1. amorphous InGaZnO4 generated with a cooling rate of 270 K/ps, Zn atom (bonded to 4 O; 2.71 Å from the defect) at interstitial H (charge -1; as a hydroxyl; nearest metals Ga at 2.5 Å, Zn at 2.6 Å, Zn at 2.7 Å, In at 2.7 Å and Zn at 2.8 Å): HSE06 on r2SCAN geometries (remark: such values missed their lab check; a learned potential made the glass; it may ionize in a larger cell; metals trap two of the electrons, and in HSE06 such forms are almost never as stable as charge +1; includes a lasting rearrangement of the glass) ⁶⁷Zn quadrupolar coupling constant C_Q 20.1 MHz
2. In-Ga-Zn oxide (amorphous, 2:1:2 metal atomic ratio), Zn atom (bonded to 4 O; 3.17 Å from the defect) at an O vacancy (charge +2; the missing O was bonded to 2 In and 2 Zn; nearest metals Zn at 1.8 Å, In at 2.3 Å, Zn at 2.9 Å, In at 2.9 Å and Zn at 3.2 Å): HSE06 on r2SCAN geometries (remark: such values missed their lab check; a learned potential made the glass) ⁶⁷Zn quadrupolar coupling constant C_Q 13.7 MHz